First-principles data

1. Si: silicon with 1 As added and 3 Si removed, in charge state −1, structure 8591b3: r²SCAN ΔE vs. initial structure -1.14 eV
2. HfO2: polar orthorhombic HfO2 with 1 N, 1 Zr and 3 H added, and 1 Hf and 1 O removed, in charge state +2, structure 52df18: PBEsol ΔE vs. initial structure -0.21 eV